First-principles data

single Ti atom on freestanding 1T-TiS2 monolayer with two S vacancies at nearest sites on opposite faces was studied in r²SCAN+rVV10 (remark: not checked against measurements; the empty opening is metastable), where its out-of-plane migration barrier through the layer, starting at the deepest site equals 1.04 eV.
Within RPBE on r²SCAN+rVV10 geometries, one Al atom on free-standing monolayer 1H-MoSe2 with two neighbouring empty Se columns (remark: not checked against measurements; leaving the opening costs more) is found to have an out-of-plane migration barrier through the layer, starting at the deepest site of 0.20 eV.